Computed values

Task: estimate the DFT (r2SCAN) result for GaMnSi in I4/mmm.
Answer: formation enthalpy -0.11 eV atom⁻¹

Task: estimate the DFT (r2SCAN) result for TaZr<sub>2</sub>Sc<sub>3</sub>N<sub>6</sub> in C2/m.
Answer: formation enthalpy -1.96 eV atom⁻¹